{"compound": "amorphous SiO2 with 4.1 OH per nm²", "system": "reaction MoF6 → MoF5* + F* at a full inhibitor layer of acetic acid (bound by AcOH + OH* → C2H3O2* + H2O; 3.4 per nm²), less one molecule per cell,, 1.45 nm² cell", "method": "rev-vdW-DF2//r2SCAN+rVV10", "remark": "not checked against measurements; an unconfirmed saddle; one patch of a glass that a learned potential made; the slab has a lower form", "E_TS − E(separated reactants) [eV]": 1.04, "E_a from the adsorbed state [eV]": 1.12}